{"compound": "H-covered, 2×2-reconstructed InP(001) surface", "system": "neutral C atom on P's site, one H on each dimer, 1.39 nm² cell", "method": "HSE06-D3(BJ)//r2SCAN+rVV10", "remark": "r2SCAN+rVV10 missed its lab check; a carrier lies partly on the slab's underside; its electronic state is in doubt", "segregation energy from the ninth atomic layer to the fifth atomic layer (negative if favourable) [eV]": -0.10}